First-principles data

FrNaH2 [P4/nmm], (100) surface, 9.0 Å film
functional: HISS
electron affinity: 0.80 eV

(010) Cd3HgS3Se surface [Cm, #8], slab thickness = 8.4 Å
functional: r2SCAN
electron affinity: 4.31 eV

(010) PbSnSSe surface [Cm, #8], slab thickness = 6.3 Å
functional: r2SCAN
electron affinity: 3.89 eV

(10-10) zinc telluride surface [P63mc, #186], slab thickness = 7.4 Å
functional: HSE06@PBE
electron affinity: 3.43 eV
measured: ZnTe (zincblende, F-43m): electron affinity = 3.53 eV

(311) calcium fluoride surface [Fm-3m, #225], slab thickness = 6.5 Å
functional: PBEsol
electron affinity: 1.81 eV

K2OsBr6 [C2/m], (110) surface, 11.7 Å film
functional: r2SCAN
electron affinity: 5.16 eV

lithium hafnium chloride, sheet
functional: LDA
electron affinity: 4.21 eV

(10-10) cesium hexachlorostannate surface [P-3m1, #164], slab thickness = 18.7 Å
functional: r²SCAN+SOC
electron affinity: 3.32 eV